Simulation summary

We ran rVV10 on a freestanding sheet of Pt2 Se5 Te1 Zr1 (Cm) (N = 2 layers) and found that its electron effective mass m* is 0.59 m₀.
When Rb1 S2 Sc1(11$\bar{2}$0) (R$\bar{3}$m) (7.6-Å-thick slab) is calculated with HSE06, the surface energy σ is 0.45 J m⁻².
When Co3 Fe5 Ni1 Pt1(110) (P4mm) (3.8-Å-thick slab) is calculated with HSE06 (remark: doubtful), the work function is 4.54 eV.
When rock-salt GaTe is calculated with mBEEF, the density of states within about 0.4 eV of the Fermi energy is 0.375 states/eV per atom.
When a neutral Y vacancy in Ca3Y3AgS8 (R-3m) (30-atom cell) is calculated with LDA, the net spin magnetization integrated over the cell is 0.990 μB and the maximum local spin moment is 0.225 μB.
When Ga4 La2 Mg1 Rh3 (P$\bar{4}$m2) is calculated with r2SCAN, the atomic volume is 19.5 Å^3/atom.
When the (10-10) surface of CaCuBi (P-62m) (18.6 Å film) is calculated with r²SCAN+D3(BJ)-ATM, the density of states within about 0.2 eV of the Fermi energy is 0.027 states/eV per atom.
We ran r2SCAN on Cl substituting for O in Ba2OsBiO6 (R-3) (1 in 18) (remark: not the ground state) and found that its ΔE$_{sub}$ is 2.09 eV.